* Pr₃Pt₈Ga₃ [C2/m]: r2SCAN meta-GGA shear modulus 38 GPa, Young's modulus 104 GPa
* Gd₃CuO₆ [R3̄]: r2SCAN+U shear modulus 47 GPa, Young's modulus 125 GPa
* CsMn₂V₂O₇Cl [Pma2]: r2SCAN+U shear modulus 18 GPa, Young's modulus 47 GPa
* LiAg₃O₄ [P1̄]: r2SCAN meta-GGA shear modulus 15 GPa, Young's modulus 42 GPa
* Li₂LaTa₂O₇ [I4/mmm]: r2SCAN meta-GGA shear modulus 73 GPa, Young's modulus 181 GPa
* Sn₃WO₆ [C2/c]: r2SCAN+rVV10 shear modulus 19 GPa, Young's modulus 49 GPa
* ZrMoP [P6̄2m]: r2SCAN meta-GGA shear modulus 121 GPa, Young's modulus 304 GPa
* BaTeS₃ [Pnma]: r2SCAN+rVV10 shear modulus 17 GPa, Young's modulus 44 GPa
* hafnium monosilicide [Cmcm]: r2SCAN meta-GGA shear modulus 102 GPa, Young's modulus 254 GPa
* La2W2N5H [Amm2]: r2SCAN meta-GGA shear modulus 112 GPa, Young's modulus 286 GPa
* Hf₂CoAl₃ [P6₃/mmc]: r2SCAN meta-GGA shear modulus 105 GPa, Young's modulus 252 GPa
* LaRh₃Sb₂ [Pnma]: r2SCAN meta-GGA shear modulus 25 GPa, Young's modulus 70 GPa
* SrPd₂Zn₂ [I4/mmm]: r2SCAN meta-GGA shear modulus 22 GPa, Young's modulus 60 GPa
* La3Au4Si4 [Immm]: r2SCAN+rVV10 shear modulus 58 GPa, Young's modulus 148 GPa
* PmSe [Fm3̄m]: r2SCAN+rVV10 shear modulus 35 GPa, Young's modulus 92 GPa
* ordered MgTe₀.₂Se₀.₈ [I4̄m2]: r2SCAN+rVV10 shear modulus 16 GPa, Young's modulus 43 GPa